DFT results

| Formula | System | Method | Remark | Result |
|---|---|---|---|---|
| θ-CuAl2 with Co substituted on Cu sites at the (101)[010] symmetric tilt grain boundary | preferred segregation site, areal solute density 1/0.92 nm⁻² | r²SCAN | a lower structure of the clean boundary exists | d_min(Co-Al) at the Co solute 2.32 Å; d_min(Co-Cu) at the Co solute 2.43 Å; net atomic charge of the Co solute (Bader) -3.69 e; Voronoi volume of the Co solute 11.3 Å3 |
| substitutional Co at the Al site of the Σ5 (310)[001] symmetric tilt grain boundary in CsCl-type RuAl | preferred segregation site, areal solute density 1/0.84 nm⁻² | r²SCAN | - | d_min(Co-Al) at the Co solute 2.44 Å; d_min(Co-Ru) at the Co solute 2.52 Å; net atomic charge of the Co solute (Bader) -0.03 e; atomic magnetic moment of the Co solute, Hirshfeld partitioning 2.03 μB; Voronoi volume of the Co solute 15.0 Å3 |